V3Co (space group Pm-3n), on the lattice of V3Ir by r2SCAN => avg. NN distance r$_{NN}$ 2.451 Å, mean bond length between the Co site and its 12 nearest neighbours 2.662 Å
B2 TiOs (space group Pm-3m) by AM05 (remark: doubtful) => Fermi velocity averaged over the Fermi surface 6.890 10⁵ m/s